{"formula": "tetragonal N1 Sb1 Sm2", "sg": "No. 129", "xc": "r2SCAN meta-GGA", "remark": "4f moments left out", "magnetization M [μB/atom]": 0.00}
{"formula": "TaBe2B2", "sg": "I4/mmm", "case": "compare: mixture", "xc": "RPBE against the same mixture", "energy above the competing-phase mixture (RPBE) [meV atom⁻¹]": 40}
{"formula": "monoclinic Bi3 I9 La2 Te3", "sg": "No. 8", "xc": "HSE06 with spin-orbit coupling", "energy gap Eg from the HSE06 hybrid functional with spin–orbit interaction [eV]": 0.79, "valence-band-edge spin splitting calculated with HSE06 [meV]": 167, "Rashba parameter at the valence band maximum (HSE06) [eV Å]": 1.60, "Rashba character of the spin texture around the valence band maximum in HSE06 [%]": 100, "single-axis spin fraction at the valence band edge in HSE06 [%]": 50, "overall single-axis fraction of the VBM spin texture (HSE06) [%]": 50}
{"formula": "Bi4Cl3F", "sg": "Cm", "xc": "r2SCAN+D4", "V/N [Å³ per atom]": 30.8}
{"formula": "trigonal Au2 Na1 P2 Sr1", "sg": "No. 164", "xc": "DFT (PBEsol)", "V/N [Å³ per atom]": 21.6}
{"formula": "rhombohedral H6 Si1 Sr1", "sg": "No. 166", "xc": "rev-vdW-DF2", "formation enthalpy [eV/atom]": -0.24}
{"formula": "tetragonal Al1 Li1 Lu2", "sg": "No. 123", "xc": "r2SCAN meta-GGA", "magnetization M [μB/atom]": 0.00}
{"formula": "tetragonal B1 In2 La1 Ru2", "sg": "No. 123", "xc": "r2SCAN meta-GGA", "magnetization M [μB/atom]": 0.00}
{"formula": "Ti2Nb2CuGe", "sg": "F222", "xc": "r2SCAN meta-GGA", "magnetization M [μB/atom]": 0.00}
{"formula": "monoclinic Hf2 Sb3 Te1", "sg": "No. 8", "xc": "r2SCAN+rVV10", "magnetization M [μB/atom]": 0.00}
{"formula": "hexagonal C2 Cr1 Mo1", "sg": "No. 187", "xc": "r2SCAN meta-GGA", "V/N [Å³ per atom]": 9.3}
{"formula": "orthorhombic K2 O2 Zn1", "sg": "No. 72", "xc": "r2SCAN+rVV10", "electron band mass [m0]": 0.39}